[DFT (r2SCAN)] ZrCo2Ge3 (I4/mmm): average DOS within approximately ±0.4 eV of the Fermi level = 0.563 states/eV per atom